{"formula": "CdGaInO₄", "sg": "No. 160", "xc": "GGA-PBEsol", "electron effective mass [m_e]": 0.14}
{"formula": "gamma-tellurium(IV) oxide", "case": "applied [010]–[100] shear of +2.25%", "xc": "GLLB-SC", "electron effective mass [m_e]": 0.79}
{"formula": "Mg₇PbS₆Se₂", "sg": "No. 156", "case": "using the CdMg₇S₆Se₂ cell parameters", "xc": "HLE16", "electron effective mass [m_e]": 1.59}
{"formula": "C₄H₁₂F₄O₂Te₂Ge₂", "sg": "No. 2", "case": "at a pressure of 4.5 GPa", "xc": "r2SCAN+rVV10+SOC", "electron effective mass [m_e]": 0.72}
{"formula": "HfMnF₆", "sg": "No. 148", "xc": "vdW-DF-cx", "remark": "doubtful", "electron effective mass [m_e]": 2.20}
{"formula": "HfSi₄C₅", "sg": "No. 160", "xc": "r²SCAN", "electron effective mass [m_e]": 0.49}
{"formula": "carbon bisulfide", "sg": "No. 136", "case": "at a pressure of 0.5 GPa", "xc": "r2SCAN+rVV10", "remark": "doubtful", "electron effective mass [m_e]": 1.03}
{"formula": "elemental chlorine", "sg": "No. 64", "case": "at a pressure of 1.5 GPa", "xc": "r²SCAN", "electron effective mass [m_e]": 3.83}
{"formula": "InBiS₃", "sg": "No. 160", "xc": "r2SCAN+D3(BJ)", "electron effective mass [m_e]": 0.26}
{"formula": "AlNaSe₂", "sg": "No. 122", "xc": "optB86b-vdW", "electron effective mass [m_e]": 0.23}
{"formula": "Mg2CdI6", "sg": "C2/m", "case": "at 2 GPa", "xc": "HSE06+D3", "electron effective mass [m_e]": 0.55}
{"formula": "Cs2NaRhF6", "sg": "Fm-3m", "xc": "HSE", "electron effective mass [m_e]": 1.73}
{"formula": "Sc2Bi2Sb2S9", "sg": "Cm", "xc": "rev-vdW-DF2", "remark": "doubtful", "electron effective mass [m_e]": 0.83}
{"formula": "C₂₀H₈N₂S₄", "sg": "No. 4", "case": "at a pressure of 4.5 GPa", "xc": "optPBE-vdW", "electron effective mass [m_e]": 6.59}
{"formula": "Ge6SSe3Te2", "sg": "P3m1", "case": "+2% biaxial strain in the (0001) plane", "xc": "GGA-PBEsol", "remark": "doubtful: the gap is so narrow that the bands may be inverted", "electron effective mass [m_e]": 0.11}
{"formula": "germanium carbide", "sg": "No. 156", "case": "at a pressure of 2 GPa", "xc": "HSE", "electron effective mass [m_e]": 0.45}